hydroxylated α-Al2O3(0001) (15.3 bridging OH/nm²), N atom (in a molecule with no bond to the surface; bonded to H, C and Si; accepting an H bond from O) of intact adsorbed SiH2(NHtBu)2, coverage 0.73 × 10¹⁴ cm⁻² by r²SCAN on r²SCAN+rVV10 geometries → ground-state partial charge on N from Bader analysis -1.56 e, atoms-in-molecules (AIM) charge on N with the core vacancy present and its charge counted -1.36 e, screening electrons gained by the adsorbate with the core hole (Bader count, which overstates charge transfer) 0.08
wurtzite GaN (P63mc), Sc on Ga's site next to interstitial H, charge +1 by r²SCAN → average net Bader charge of 2 nitrogen atoms at a distance of 3.4 Å from the defect centre -1.62 e, average net Bader charge of 3 gallium atoms at a distance of 4.0 Å from the defect centre 1.61 e
clean β-Si3N4(0001) surface, surface N atom (bonded to 2 Si, and to Al of the adsorbate; 0.2 Å below the adsorbate-free surface's top heavy atom; N-Si 1.65 to 1.72 Å, N-adsorbate Al 2.21 Å) beside the adsorbed product of the step AlMe2(OiPr) → AlMe(OiPr)* + Me*, coverage 0.67 × 10¹⁴ cm⁻² by r²SCAN on r²SCAN+rVV10 geometries (remark: the surface is metastable, as it has a lower form; the product may have lower forms) → ground-state partial charge on N from Bader analysis -2.22 e, atoms-in-molecules (AIM) charge on N with the core vacancy present and its charge counted -1.68 e